{"formula": "Al₂GaInNi₄", "sg": "Pmmm", "xc": "DFT (PBE)", "remark": "doubtful: it includes the strain energy of another functional's geometry", "formation enthalpy [eV per atom]": -0.41}
{"formula": "trilithium antimonide", "sg": "Fm3̄m", "case": "on the lattice of Li3Bi", "xc": "DFT (PBE)", "bulk modulus K [GPa]": 24}
{"formula": "w-boron nitride", "sg": "P6₃mc", "experiment": "BN (hexagonal (α-BN), P63/mmc): band gap = 6.0 eV (approximate)", "xc": "SCAN", "calculated energy gap [eV]": 5.69}
{"formula": "CdI2-type iron diiodide", "case": "+2% uniaxial strain along [11-20]", "xc": "r2SCAN+rVV10", "magnetization M [μB per atom]": 0.00}
{"formula": "Ge₅Si₃", "sg": "R3m", "case": "+1.5% biaxial strain in the (0001) plane", "xc": "Tersoff (force field)", "strain-induced change in total energy [meV/atom]": 5.803, "mean in-plane stress σ_∥ (positive = tensile) [GPa]": 2.804}
{"formula": "zinc-blende ZnS", "case": "-1.2% biaxial strain in the (001) plane", "xc": "DFT (PBEsol)", "strain-induced change in total energy [meV/atom]": 1.821, "mean in-plane stress σ_∥ (positive = tensile) [GPa]": -1.163}
{"formula": "HfZrCSe", "sg": "R3m", "case": "-2.4% biaxial strain in the (0001) plane", "xc": "DFT (PBEsol)", "remark": "doubtful: the smearing may have much effect on the result", "electronic density of states at the Fermi level N(E_F) [states/eV per atom]": 0.324}
{"formula": "MoWS₂Se₂", "sg": "P3m1", "case": "+1% uniaxial strain along [11-20]", "xc": "PBE+D3(BJ)", "remark": "doubtful", "m_e* [m₀]": 0.53}
{"formula": "LaH₂F", "sg": "P6/mmm", "case": "-2% uniaxial strain along [11-20]", "xc": "PET-OMAD-S (machine-learned potential)", "strain-induced change in total energy [meV/atom]": 1.836, "longitudinal stress in uniaxial tension (+) or compression (−) [GPa]": -1.679}
{"formula": "MnSe", "sg": "P4/nmm", "case": "on the lattice of FeSe", "xc": "DFT-LDA", "near-Fermi-level density of states (DOS, window half-width ≈ 0.2 eV) [states/eV per atom]": 0.672, "⟨v_F⟩ [10⁵ m/s]": 2.543, "electron spin polarization in an energy window around E_F [%]": -4.75, "highest spin moment of any atom [μB]": 1.258}
{"formula": "beta-CuPd", "xc": "DFT (PBEsol)", "remark": "doubtful: the average over energy may be far from the value at the Fermi level itself, and can even change the other way", "near-Fermi-level density of states (DOS, window half-width ≈ 0.2 eV) [states/eV per atom]": 1.006}
{"formula": "Sn₄ZrS₈Se₂", "sg": "P3m1", "case": "+1.5% biaxial strain in the (0001) plane, other dimensions held", "xc": "DFT-LDA", "m_e* [m₀]": 0.54}
{"formula": "SnPb₂S₂Te", "sg": "I4mm", "xc": "PBEsol+SOC", "remark": "doubtful: it includes the strain energy of another functional's geometry", "formation enthalpy [eV per atom]": -0.36}
{"formula": "Ba₂SiN₂Cl₂", "sg": "C2/m", "case": "at 2 GPa", "xc": "r2SCAN meta-GGA", "G_H [GPa]": 11.21, "Hill-averaged Young's modulus [GPa]": 30.96}
{"formula": "PbTiSr₂O₆", "sg": "P4/mmm", "xc": "SevenNet-l3i5 (machine-learned potential)", "remark": "without LO-TO splitting", "highest Γ-point phonon frequency [1/cm]": 704}
{"formula": "BiSb5Se9", "case": "sheet, +0.8% uniaxial strain in its plane, at right angles to a shortest lattice vector", "xc": "DFT (PBEsol)", "electron affinity [eV]": 5.00}